Calculated properties

zinc-blende indium monophosphide in F-43m, No. 216, Pd on the In site (Pd_In) / HSE06 / r_min(Pd–P), charge state q = +1: 2.33 Å / Pd dopant offset from the lattice site at q = +1: 0.18 Å / r_min(Pd–P), charge state q = 0: 2.36 Å / Pd dopant offset from the lattice site at q = 0: 0.08 Å / r_min(Pd–P), charge state q = -1: 2.37 Å / Pd dopant offset from the lattice site at q = -1: 0.10 Å